Calculated properties

Crystal	Symmetry	Theory	Minimum optical phonon frequency ω_min at the Γ point (imaginary modes negative) [cm-1]
RbLi2AsBr6	R-3	PET-OMat-S (machine-learned potential)	37.06